Computed values

With LAK, we obtain for LaZnGa2 intermetallic (space group R-3m) a mean density of states in a window of roughly ±0.2 eV centred on EF of 0.323 states/eV per atom and a mean carrier speed at the Fermi energy of 6.493 10⁵ m/s.
Calculations on B20 MnSi (space group P2_13) with AM05+SOC yield a mean density of states in a window of roughly ±0.2 eV centred on EF of 0.737 states/eV per atom, a largest on-site spin moment of 1.027 Bohr magnetons and a maximum on-site orbital magnetic moment (absolute value) of 0.024 Bohr magnetons. Experimentally, MnSi (P213) has an ordered moment of 0.4 μB (cubic B20, for Mn, helimagnetic ordered state).
Calculations on the tantalum aluminum silicide Ta4AlSi (space group I422) with DFT-r2SCAN yield a mean density of states in a window of roughly ±0.2 eV centred on EF of 0.574 states/eV per atom, a polarization-averaged intraband plasma energy of 3.870 eV, a ħω_p,ab of 3.027 eV, a bare c-axis plasma frequency ωp,c of 5.159 eV, a direction-averaged resistivity scaling figure of merit (ρ0λ) of 13.97 10⁻¹⁶ Ω m² and a ρ0λ within the basal plane of 20.36 10⁻¹⁶ Ω m².
Calculations on BaMn2PAs (space group I4mm) with WC yield a mean density of states in a window of roughly ±0.2 eV centred on EF of 0.624 states/eV per atom, a degree of spin polarisation around EF of -25.40 % and a largest on-site spin moment of 1.556 Bohr magnetons.
With DFT (LDA), we obtain for YZr2Al intermetallic (space group P4/mmm) a mean density of states in a window of roughly ±0.2 eV centred on EF of 0.845 states/eV per atom.
Calculations on TiIrPtAu (space group Pmmm) (on the lattice of TiIrPtNi) with DFT-HSE06 yield a mean density of states in a window of roughly ±0.2 eV centred on EF of 0.158 states/eV per atom and a mean carrier speed at the Fermi energy of 5.394 10⁵ m/s.
With DFT-HSE06, we obtain for SrIn5 intermetallic (space group F-43m) (remark: doubtful) a mean density of states in a window of roughly ±0.2 eV centred on EF of 0.554 states/eV per atom.
Calculations on sudovikovite (PtSe2) (+1% uniaxial deformation along [11-20]) with r²SCAN+D3(BJ) yield a mean density of states in a window of roughly ±0.2 eV centred on EF of 0.161 states/eV per atom, a mean carrier speed at the Fermi energy of 3.456 10⁵ m/s, a strain energy of 0.863 meV/atom and a stress along the uniaxial loading direction (positive for tension) of 1.257 GPa.
Calculations on the barium indium germanide Ba2In3Ge (space group R-3m) with DFT (LDA) yield a mean density of states in a window of roughly ±0.2 eV centred on EF of 0.418 states/eV per atom, an arithmetic mean of the Voigt and Reuss shear moduli of 29.17 GPa, a Hill-averaged Young's modulus of 71.82 GPa, a c11 of 88.53 GPa, a c12 of 27.08 GPa and a c13 of 24.78 GPa.
With DFT-r2SCAN, we obtain for Li2PdAl intermetallic (space group F-43m) a mean density of states in a window of roughly ±0.2 eV centred on EF of 0.352 states/eV per atom and a mean carrier speed at the Fermi energy of 8.917 10⁵ m/s.
Calculations on LaAgZnIn intermetallic (space group F-43m) with mTASK yield a mean density of states in a window of roughly ±0.2 eV centred on EF of 0.333 states/eV per atom and a mean carrier speed at the Fermi energy of 9.396 10⁵ m/s.
With DFT-r2SCAN, we obtain for Ge2SSe2Te (space group P3m1) (at the lattice parameters of Zr2SSe2Te) a mean density of states in a window of roughly ±0.2 eV centred on EF of 0.323 states/eV per atom.